Simulation summary

A15 Nb3Au(100); r2SCAN+rVV10; surface formation energy: 2.65 J m⁻²
NaNbO2(0001) in P63/mmc; DFT (r2SCAN) (remark: may be polar); surface formation energy: 1.92 J m⁻²
MgZn3S4(331) in P-43m; DFT (r2SCAN); surface formation energy: 0.77 J m⁻²
Y3GeSe2(010) in Immm; r2SCAN+rVV10; surface formation energy: 0.87 J m⁻²
Ca7Au(O2)8 in P1, (01-1) surface; DFT (PBEsol); surface formation energy: 0.52 J m⁻²
Ba2MgP2(150) in Cmc21; r2SCAN+rVV10; surface formation energy: 0.78 J m⁻²
Ti3ON(10-14) in R3c; DFT (r2SCAN); surface formation energy: 2.19 J m⁻²
Co2NiGe2(210) in Pmma, no spin; DFT (PBEsol); surface formation energy: 2.14 J m⁻²